Formula; Symmetry; Case; Method; Remark; Result
cubic diamond (C); -; Be_{C}–S_{C} complex, charge -1, spin 1/2, about Cs symmetry, nucleus: C with 4 C at 1.54 to 1.56 Å, 2.96 Å from the atom with the most spin; r²SCAN on HSE06 geometries; -; atomic spin population (Voronoi partitioning) 0.011 electrons
BN; F-43m; Er on B's site; DD-RSH-CAM; "not converged with the cell's size; 4f levels left out"; "(+1/0) thermodynamic transition level above the valence band edge 0.64 eV; (+1/0) thermodynamic transition level below the conduction band edge 5.90 eV"
bare β-Ga2O3(010); -; "Ta atom (in Cl4Ta; bonded to 4 Cl, and to 2 O of the surface) of reacted TaCl5 (split into Cl4Ta (on Ga and O) and Cl (on Ga)), coverage 0.73 per nm²"; PBEsol ΔSCF on r²SCAN+rVV10 geometries; "not checked against measurements; the surface is metastable, as it has a lower form; other products may be lower; less sure, as electrons probably drifted into a level that the hole pulls down; less sure for a transition metal in a compound"; Ta 4f7/2 XPS peak shift in binding energy, referenced to Ta with 5 bonded Cl neighbours in TaCl5 vapour -1.41 eV
one adsorbed Mg atom on the bare (110) surface of InP; -; -; r²SCAN+rVV10; "this method missed its lab check on barriers; the adatom is metastable, as it's lower once it enters or rearranges the surface"; hopping diffusion barrier E_hop along the lowest-barrier direction 0.758 eV
HfC; Fm-3m; Ga migration by the vacancy mechanism, on Hf's site, paired with a vacancy of Hf, rich limits set by the pure elements or spontaneous vacancies, ignoring other compounds; RPBE on r²SCAN geometries; "the same calculation in r2SCAN missed its lab check; a lower resting form isn't counted; a lower path may be missing; diffusion in real samples may be far faster"; "Hf-rich activation energy for diffusion via equilibrium vacancies 10.07 eV; C-rich activation energy for diffusion via equilibrium vacancies 8.95 eV"
a C vacancy near the interface of SiO2 on 4H-SiC(1-100); -; 5.6 Å into the 4H-SiC from interface 1, at a site bonded to 4 Si; TASK; "one site in one model; shallow levels aren't counted"; equilibrium charge state at E_F = E_C in 4H-SiC -2 e
CH3CH(CH3)OH* → CH3CH(CH2)OH* + H* step on rhodium(111) carrying 2.5 preadsorbed N,N'-dimethylacetamidinate (Me-amd) ligands per nm²; -; 1.57 nm² cell, Me-amd: N,N'-dimethylacetamidinate; rev-vdW-DF2; "this method missed its lab check on clean surfaces' barriers; it binds differently on the clean surface; the clean surface's cell may differ in width"; coverage-induced shift of the transition-state energy from its clean-surface value, both relative to the gas phase 0.11 eV
α-cristobalite SiO2(101) with 4.9 single silanols per nm²; -; "reaction O-SiH(NMe2)2* + H2O → O-Si(NMe2)2(OH)* + H2 (co-reactant's ligand exchange; following O-H* + SiH(NMe2)3 → O-SiH(NMe2)2* + HNMe2; the grafted Si is bonded to one O of the surface), 1.63 nm² cell"; rev-vdW-DF2//r²SCAN+rVV10; "not checked against measurements; includes a rearrangement after desorption"; energy of desorption of the volatile reaction product -0.47 eV
single layer of In2Te3 adopting an α-In2Se3-type lattice; -; relaxed from a polar start, fourfold metal below and sixfold above; HSE06 on r²SCAN+rVV10 geometries; not checked against measurements; "valence band edge relative to the vacuum level above the top surface (at 0.29 of the distance from Γ to M) -5.974 eV; E_CBM(Γ) − E_vac (top side) -4.683 eV"
gaseous RhCp(NH3); -; name: ammine(cyclopentadienyl)rhodium; G0W0@ωB97X-D3(BJ)//ωB97X-D3(BJ); not checked against measurements; binding energy of occupied level 19, counted from the highest, with levels of like energy grouped 29.0 eV
cyclo[C(CH3)(SiI2)CHCHCHCH]* dissociation to cyclo[C(CH3)(SiI)CHCHCHCH]* + I* over the Sc/Si-terminated (010) surface of ScSi (indexed with c < a < b); -; -; rev-vdW-DF2; "this method missed its lab check; a pose with a barely broken bond is lower; further bonds break past the saddle"; energy barrier for the surface reaction from the adsorbed initial state 0.16 eV
bare TiN(100); -; one impact of a neutral 25 eV Ar atom, incident along the normal, aimed at a point 0.1 Å from the highest Ti atom, on a line that passes 0.10 Å from Ti 0.2 Å below the top and 0.10 Å from N 2.2 Å below the top, slab at 0 K; r²SCAN molecular dynamics; one trajectory, not a mean; "final kinetic energy E_k of the atoms left behind after a 239 fs simulation 7.54 eV; ΔPE at the last time step (239 fs) 7.88 eV; cumulative energy removed by heat-bath damping at the end of the run (t = 239 fs) 6.43 eV"